At the rVV10 level, Ti2CF2 (P-3m1) shows a density of states within about 0.2 eV of the Fermi level of 0.387 states/eV per atom.
According to rev-vdW-DF2, Ge<sub>23</sub>Se (No. 1) (dopants close together) (remark: doubtful: it includes the strain energy of another functional's geometry) has an interaction energy of the pair (negative for attraction) of -0.536 eV.
According to PET-OMAD-S (machine-learned potential), S substituting for Te (site 2 of 2) in RbScTe2 (R3m) (1 in 14) has a substitution energy of -0.80 eV.
At the SCAN+rVV10 level, the (100) surface of FrNa<sub>2</sub>P (No. 59) (9.9 Å thick) shows an ionization potential of 2.82 eV.
According to r2SCAN, S<sub>N</sub> (site 2 of 5) in Hf<sub>3</sub>N<sub>5</sub>TiZr (No. 160) (1 of 20 replaced) (remark: doubtful) has a substitution energy of 3.07 eV.
At the PBEsol level, the (100) surface of Cu<sub>2</sub>O<sub>2</sub>Se<sub>2</sub>Sr<sub>2</sub>Zn (No. 139) (8.1 Å thick) shows an electron affinity of 3.50 eV.
At the LDA level, Vac<sub>Ge</sub><sup>0</sup> (next to 3 Ca and 6 Mg) in CaGeMg (No. 157) (supercell of 27 atoms) shows a largest spin moment on one atom of 0.000 μB.
At the HSE12 level, Nb<sub>Hf</sub> in HfNiP (No. 62) (1 of 8 replaced) shows a density of states within about 0.4 eV of the Fermi level of 0.288 states/eV per atom.